DFT results

Q: What does DFT-PBEsol give for Sn2SSe2Te (space group Imm2)?
A: The DOS near E_F (about ±0.4 eV) is 0.218 states/eV per atom.

Task: estimate the optB86b-vdW result for Ti5WRu6 (space group Immm).
Answer: DOS near E_F (about ±0.4 eV) 0.827 states/eV per atom

Task: estimate the BEEF-vdW result for a substitutional arsenic impurity at the silicon site in La2Ni2GeSi (space group P4mm) (1/4 substitution).
Answer: DOS near E_F (about ±0.4 eV) 0.892 states/eV per atom

Task: estimate the DFT (r2SCAN) result for a substitutional nickel impurity at the rhodium site (site 2 of 2) in intermetallic NbRh (space group Pmma) (1/12 substitution) (remark: doubtful: the average over energy may be far from the value at the Fermi level itself, and can even change the other way).
Answer: DOS near E_F (about ±0.4 eV) 0.845 states/eV per atom